Task: estimate the DFT-r2SCAN result for the EuBi2O4Br (001) surface in P4/mmm, No. 123 (top layer half a layer of Br, then Bi).
Answer: azimuthally averaged tensile surface stress 0.3 N/m

Task: estimate the DFT-HSE06 result for a substitutional titanium impurity at the indium site complexed with a substitutional magnesium impurity at the indium site in bixbyite In2O3 in Ia-3, No. 206 (remark: the host may rearrange around Mg_In–Ti_In(+2); the host may rearrange around Mg_In(+1)).
Answer: binding energy of the complex (Fermi level at the host's own trapped hole's level, energy cost of separating the pair) -0.04 eV

Q: What does DFT-HSE06 give for Mn on Mo's site in Bi2Mo3O12 in P21/c (site 4e at 0.26 0.13 0.8)?
A: The (3-/2-) charge transition level above the VBM is 2.23 eV and the (3-/2-) charge transition level below the CBM is 1.46 eV.

Task: estimate the DFT-r2SCAN result for the TiCrAl6 (001) surface in P4/mmm, No. 123 (top layer 2 Al, then CrAl).
Answer: E_vac − EF 4.50 eV

Q: What does DFT-HSE06 give for a random alloy of SnSe1.939O0.061 in P-3m1?
A: The calculated band-gap energy is 1.33 eV.

Task: estimate the r²SCAN with HSE06 band edges result for a substitutional scandium impurity at the magnesium site in antifluorite Mg2C.
Answer: (0/1+) charge transition level above the VBM 1.38 eV and (0/1+) charge transition level below the CBM 0.02 eV

Q: What does r²SCAN+U give for the NASICON-type MnTi4(PO4)6 (01-12) surface (top layer P, then 2 O)?
A: The ESS − EV (filled surface states) is 1.12 eV and the azimuthally averaged tensile surface stress is 0.8 N/m.

Q: What does DFT-HSE06 give for the ordered CuGaTe1.5S0.5 (11-1) surface in C2, No. 5 (top layer Cu, then Te, from the bulk band edges)?
A: The CBM depth below vacuum is 3.81 eV.

Task: estimate the DFT-HSE06 result for Al on Ga's site next to Al on Ga's site in InGaZnO4 in P2/m (an ordered alloy) (remark: shallow levels aren't counted).
Answer: charge state with the lowest formation energy at every EF in the gap 0 e

Q: What does DFT-HSE06 give for the (100) surface of NH4AsO2 in P21/c (ending in H over NH2O, from the bulk band edges)?
A: The CBM depth below vacuum is 0.84 eV.

Task: estimate the DFT-r2SCAN result for the neutral oxygen vacancy in foordite (SnNb2O6) (8f site at (0.07, 0.08, 0.59), O-rich conditions).
Answer: unrelaxed E_form 5.54 eV and change in total magnetization 0.0 Bohr magnetons

Q: What does DFT-HSE06 give for Hf on Si's site next to P on Si's site in beta-Si3N4 in P63/m?
A: The metastable (0/1+) charge transition level above the VBM is 3.97 eV, the metastable (0/1+) charge transition level below the CBM is 1.81 eV, the metastable (1-/0) charge transition level above the VBM is 3.41 eV, the metastable (1-/0) charge transition level below the CBM is 2.36 eV, the metastable (2-/1-) charge transition level above the VBM is 4.95 eV and the metastable (2-/1-) charge transition level below the CBM is 0.82 eV.

Task: estimate the DFT-HSE06 result for Sb on Sn's site in Ba4Sn3O10 in I4/mmm (site 4e at 0 0 0.14).
Answer: (0/1+) charge transition level above the VBM 3.11 eV and (0/1+) charge transition level below the CBM 0.01 eV

Q: What does DFT-r2SCAN give for the BaGe2F6 (110) surface in C2/c, No. 15 (top layer F, then Ba)?
A: The γ_surf is 0.28 J m-2.

Q: What does r²SCAN with HSE06 band edges give for a substitutional vanadium impurity at the copper site in ordered CuAlTe0.5S1.5 in C2, No. 5?
A: The no. of unpaired electrons for defect charge +2 is 2, the no. of unpaired electrons for defect charge +1 is 3, the no. of unpaired electrons for defect charge 0 is 4 and the no. of unpaired electrons for defect charge -1 is 3.

Q: What does DFT-r2SCAN give for the KNH2SO3 (100) surface in Pbcm, No. 57 (top layer O, then S, from the bulk band edges)?
A: The CBM depth below vacuum is 2.18 eV.

Task: estimate the r²SCAN with HSE06 band edges result for a substitutional arsenic impurity at the yttrium site in cubic Y2O3 in Ia-3, No. 206 (8a position with (x, y, z) = (0, 0, 0)).
Answer: zero-phonon line for hole capture in charge state -2 3.94 eV, dFC (hole capture, initial charge state -2) 1.11 eV, ⟨ħω⟩ (h⁺ capture, initial q = -2) 47 meV, lower bound on the HR factor for hole capture at charge -2 23.6, classical barrier ΔEb for non-radiative hole capture in the -2 charge state 1.81 eV and Eem (radiative h⁺ capture, initial charge -2) 2.83 eV

Task: estimate the r²SCAN with HSE06 band edges result for an oxygen self-interstitial in Ca2TiO4 in Pnma, No. 62.
Answer: no. of unpaired electrons for defect charge +1 1, no. of unpaired electrons for defect charge 0 0.00, no. of unpaired electrons for defect charge -1 1 and no. of unpaired electrons for defect charge -2 0.00

Q: What does RPA+ on HSE06's orbitals give for fluorine vacancy diffusion in fluorite-type SrF2 (+1 charge state)?
A: The migration energy for a nearest-neighbour jump of 2.90 Å is 0.36 eV.

Task: estimate the r²SCAN+rVV10 result for NaTl2F3 in Immm, No. 71.
Answer: single-layer thickness (outermost atoms, center to center) 4.13 angstrom, interlayer d-spacing of the bulk 6.13 angstrom and closest interlayer contact distance 3.17 angstrom

Task: estimate the DFT-r2SCAN result for the Hf2Ni3Si4 (001) surface in Cmce, No. 64 (top layer half a layer of Ni, then Si).
Answer: azimuthally averaged tensile surface stress 1.4 N/m

Task: estimate the r²SCAN+rVV10 result for SbSe2 in C2/m.
Answer: calculated bandgap in the monolayer limit 1.34 eV, calculated minimum direct band gap of the monolayer 1.83 eV and calculated Eg (monolayer, with SOC) 1.28 eV

Q: What does r²SCAN+rVV10 give for the neutral niobium vacancy in 2H-NbS2 in P63/mmc, No. 194 (in the niobium-rich limit)?
A: The unrelaxed E_form is 6.80 eV.

Task: estimate the r²SCAN with HSE06 band edges result for a hydrogen interstitial defect in ordered Mg0.5Cd0.5SiP2 in I-4, No. 82 (under the most favorable growth conditions for the defect).
Answer: defect formation energy at mid-gap 1.37 eV

Task: estimate the r²SCAN+rVV10 with HSE06 band edges result for antisite barium on the yttrium sublattice in BaY2Te4 in Pnma, No. 62 (Wyckoff position 4c at (0.06, 0.25, 0.39), growth conditions giving the defect its lowest formation energy).
Answer: E_f(q = 0, EF = E_VBM) 1.38 eV and E_f(q = -1, EF = E_VBM) 1.41 eV

Q: What does DFT-r2SCAN give for Ta on Hf's site next to interstitial N in monoclinic HfO2 in P21/c (remark: Ta_Hf–N_i(-2) can rearrange into a lower defect; Ta_Hf–N_i can rearrange into a lower defect)?
A: The metastable (2-/1-) charge transition level above the VBM is 2.09 eV.

Task: estimate the DFT-r2SCAN result for the (100) surface of DyCuSb2 in P4/nmm (ending in DyCuSb2 over DyCuSb2).
Answer: E_vac − EF 4.25 eV

Task: estimate the DFT-HSE06 result for interstitial H in Mg3BiN in Pm-3m.
Answer: (0/1+) charge transition level above the VBM 1.26 eV and (0/1+) charge transition level below the CBM 0.00 eV

Q: What does DFT-r2SCAN give for a neutral N vacancy in La2GaN3 in C2/c (site 4e at 0 0.6 0.25, N-rich)?
A: The formation energy is 2.37 eV.

Q: What does DFT-r2SCAN give for the La2MnIr3 (0001) surface in R-3m, No. 166 (top layer Mn, then La and, on the other side, top layer La, then 3 Ir)?
A: The surface energy averaged over both terminations is 1.54 J m-2 and the mean direction-averaged surface stress (tensile positive) is 3.1 N/m.

Task: estimate the r²SCAN with HSE06 band edges result for N on Se's site in CdZn3Se4 in P-43m (in the growth that favours it most).
Answer: defect formation energy at mid-gap 2.21 eV

Q: What does r²SCAN with HSE06 band edges give for the oxygen vacancy in Ba2CaMoO6 in Fm-3m, No. 225 (under the most favorable growth conditions for the defect) (remark: further charges may be stable; The perfect crystal gains by a distortion that a defect or a carrier set off in another calculation, so it is probably unstable at 0 K, and these numbers are for the undistorted form)?
A: The defect formation energy at mid-gap is -2.07 eV.